{"compound": "a-SiO₂ (4.1 OH/nm²)", "system": "reaction [C2H3O2]* + Mo(cht)(CO)3 → [C2H3O2]Mo(cht)(CO)2* + CO (Mo(cht)(CO)3 = tricarbonyl(cycloheptatriene)molybdenum) at a full inhibitor layer of acetic acid (bound by AcOH + OH* → C2H3O2* + H2O; 3.4 per nm²), slab cell with a surface area of 1.45 nm²", "method": "r2SCAN+rVV10", "remark": "an unconfirmed saddle; one patch of a glass that a learned potential made; the slab has a lower form", "partial charge of the reacting O atom at the transition state from Bader analysis [e]": -1.25, "partial charge of the reacting Mo atom at the transition state from Bader analysis [e]": 1.44, "partial charge of the reacting C atom at the transition state from Bader analysis [e]": 1.04}
{"compound": "a-Al₂O₃ (7.2 OH/nm²)", "system": "reaction O-[C3H9Si]* + MoCl5 → O-MoCl4* + [C3H9Si]Cl at a full inhibitor layer of (dimethylamino)trimethylsilane (bound by SiMe3(NMe2) + H* → SiC3H9* + C2H7N; 2.7 per nm²), less one molecule per cell,, slab cell with a surface area of 1.11 nm²", "method": "r2SCAN+rVV10", "remark": "one patch of a glass that a learned potential made; the slab has a lower form", "partial charge of the reacting O atom at the transition state from Bader analysis [e]": -1.30, "partial charge of the reacting Si atom at the transition state from Bader analysis [e]": 2.88, "partial charge of the reacting Mo atom at the transition state from Bader analysis [e]": 2.21, "partial charge of the reacting Cl atom at the transition state from Bader analysis [e]": -0.60}